Computed values

- CsMn(CN)3 (Fm-3m): DFT-r2SCAN Mn 3d PDOS at E_F (states/eV/Mn atom) 1.27, C 2p PDOS at E_F (states/eV/C atom) 0.063, N 2p PDOS at E_F (states/eV/N atom) 0.031
- Ba3Sr (Cmcm): DFT-r2SCAN Ba 5d PDOS at E_F (states/eV/Ba atom) 0.84, Sr 4d PDOS at E_F (states/eV/Sr atom) 0.64